DFT results

InPaO3 (space group R3m) (no spin) was studied in r2SCANh, where its volume per atom equals 16.5 Å3/atom.